We ran r2SCAN on PBEsol geometries on randomly distributed substitutional Zn on Ir sites in Ir (iridium) (Fm-3m, No. 225) (N_defects/N_sites = 5.8/100) and found that its approx. Ir share of PDOS(E_F) is 99 % and its approx. Zn share of PDOS(E_F) is 1 %.
We ran r2SCAN on PBEsol geometries on amorphous Ru36Ta24C40 (melt-quenched) (remark: some light atoms bonded to each other; a learned potential made the glass) and found that its estimated proportion of the projected density of states (PDOS) at E_F due to Ru is 66 %, its estimated proportion of the projected density of states (PDOS) at E_F due to Ta is 26 % and its estimated proportion of the projected density of states (PDOS) at E_F due to C is 8 %.
When amorphous solid Ir36Ta24N40 (quenched from the melt) is calculated with r2SCAN on PBEsol geometries (remark: some light atoms bonded to each other; its elements have begun to separate, so it may depend on the cell's size; not fully relaxed; a learned potential made the glass), the estimated proportion of the projected density of states (PDOS) at E_F due to Ir is 76 %, the estimated proportion of the projected density of states (PDOS) at E_F due to Ta is 15 % and the estimated proportion of the projected density of states (PDOS) at E_F due to N is 9 %.
When amorphous solid Ti45Si30C25 (quenched from the melt) is calculated with r2SCAN on PBEsol geometries (remark: some light atoms bonded to each other; a learned potential made the glass), the estimated proportion of the projected density of states (PDOS) at E_F due to Ti is 89 %, the estimated proportion of the projected density of states (PDOS) at E_F due to Si is 6 % and the estimated proportion of the projected density of states (PDOS) at E_F due to C is 5 %.
When amorphous Ti36Al24O40 (melt-quenched) is calculated with r2SCAN on PBEsol geometries (remark: its elements have begun to separate, so it may depend on the cell's size; not fully relaxed; a learned potential made the glass), the estimated proportion of the projected density of states (PDOS) at E_F due to Ti is 91 %, the estimated proportion of the projected density of states (PDOS) at E_F due to Al is 3 % and the estimated proportion of the projected density of states (PDOS) at E_F due to O is 6 %.
When randomly distributed substitutional Ti on W sites in W (tungsten) (Im-3m, No. 229) (N_defects/N_sites = 6.0/100) is calculated with r2SCAN on PBEsol geometries, the approx. W share of PDOS(E_F) is 93 % and the approx. Ti share of PDOS(E_F) is 7 %.
When La lattice sites left vacant at random in LaAl2 (Fd-3m, No. 227) (18% of La sites, equivalent to 5.9 per 100 total lattice sites) is calculated with r2SCAN on PBEsol geometries, the approx. La share of PDOS(E_F) is 69 % and the approx. Al share of PDOS(E_F) is 31 %.
When amorphous solid Ti36W24N40 (quenched from the melt) is calculated with r2SCAN on PBEsol geometries (remark: its elements have begun to separate, so it may depend on the cell's size; a learned potential made the glass), the estimated proportion of the projected density of states (PDOS) at E_F due to Ti is 54 %, the estimated proportion of the projected density of states (PDOS) at E_F due to W is 39 % and the estimated proportion of the projected density of states (PDOS) at E_F due to N is 7 %.
When amorphous solid Mo48N12O40 (quenched from the melt) is calculated with r2SCAN on PBEsol geometries (remark: a learned potential made the glass), the estimated proportion of the projected density of states (PDOS) at E_F due to Mo is 88 %, the estimated proportion of the projected density of states (PDOS) at E_F due to N is 3 % and the estimated proportion of the projected density of states (PDOS) at E_F due to O is 9 %.
When randomly distributed substitutional Re on Rh sites in Rh (rhodium) (Fm-3m, No. 225) (N_defects/N_sites = 2.9/100) is calculated with r2SCAN on PBEsol geometries, the approx. Rh share of PDOS(E_F) is 98 % and the approx. Re share of PDOS(E_F) is 2 %.
We ran r2SCAN on PBEsol geometries on amorphous solid Mo72Si18N10 (quenched from the melt) (remark: a learned potential made the glass) and found that its estimated proportion of the projected density of states (PDOS) at E_F due to Mo is 97 %, its estimated proportion of the projected density of states (PDOS) at E_F due to Si is 2 % and its estimated proportion of the projected density of states (PDOS) at E_F due to N is 1 %.
When amorphous Mo60N15O25 (melt-quenched) is calculated with r2SCAN on PBEsol geometries (remark: a learned potential made the glass), the estimated proportion of the projected density of states (PDOS) at E_F due to Mo is 93 %, the estimated proportion of the projected density of states (PDOS) at E_F due to N is 3 % and the estimated proportion of the projected density of states (PDOS) at E_F due to O is 5 %.
When randomly distributed substitutional Mo on Al sites in CuAl2 (copper dialuminide) (I4/mcm, No. 140) (4% of Al sites, equivalent to 2.9 per 100 total lattice sites) is calculated with r2SCAN on PBEsol geometries, the approx. Cu share of PDOS(E_F) is 44 %, the approx. Al share of PDOS(E_F) is 33 % and the approx. Mo share of PDOS(E_F) is 23 %.
We ran r2SCAN on PBEsol geometries on randomly distributed substitutional Zr on Ti sites in TiSi2 (titanium disilicide) (Fddd, No. 70) (19% of Ti sites, equivalent to 6.2 per 100 total lattice sites) and found that its approx. Ti share of PDOS(E_F) is 71 %, its approx. Si share of PDOS(E_F) is 19 % and its approx. Zr share of PDOS(E_F) is 10 %.
When randomly distributed substitutional I on Mo sites in Mo (molybdenum) (Im-3m, No. 229) (N_defects/N_sites = 6.0/100) is calculated with r2SCAN on PBEsol geometries, the approx. Mo share of PDOS(E_F) is 98 % and the approx. I share of PDOS(E_F) is 2 %.
We ran r2SCAN on PBEsol geometries on randomly distributed substitutional Ga on Ta sites in Ta (tantalum) (Im-3m, No. 229) (N_defects/N_sites = 3.0/100) and found that its approx. Ta share of PDOS(E_F) is 100 % and its approx. Ga share of PDOS(E_F) is 0.0 %.
When amorphous Mo54N36O10 (melt-quenched) is calculated with r2SCAN on PBEsol geometries (remark: not fully relaxed; a learned potential made the glass), the estimated proportion of the projected density of states (PDOS) at E_F due to Mo is 90 %, the estimated proportion of the projected density of states (PDOS) at E_F due to N is 7 % and the estimated proportion of the projected density of states (PDOS) at E_F due to O is 2 %.
We ran r2SCAN on PBEsol geometries on amorphous solid Ta36Si24C40 (quenched from the melt) (remark: some light atoms bonded to each other; a learned potential made the glass) and found that its estimated proportion of the projected density of states (PDOS) at E_F due to Ta is 79 %, its estimated proportion of the projected density of states (PDOS) at E_F due to Si is 8 % and its estimated proportion of the projected density of states (PDOS) at E_F due to C is 13 %.
When randomly placed Mn atoms on Cu sites in Cu (Fm-3m) (2.9 per 100 lattice sites, begun with parallel moments) is calculated with DFT-PBEsol (remark: from only two cells), the approx. Cu share of PDOS(E_F) is 90 % and the approx. Mn share of PDOS(E_F) is 10 %.
We ran r2SCAN on PBEsol geometries on amorphous Ti48Si12O40 (melt-quenched) (remark: a learned potential made the glass) and found that its estimated proportion of the projected density of states (PDOS) at E_F due to Ti is 93 %, its estimated proportion of the projected density of states (PDOS) at E_F due to Si is 2 % and its estimated proportion of the projected density of states (PDOS) at E_F due to O is 6 %.